First-principles data

crystal  symmetry  system  functional  energy of substitution [eV]
stibioclaudetite (SbAsO3)  P21/c, no. 14  point defect Si_Sb, substitution level 1/8  rVV10  -0.72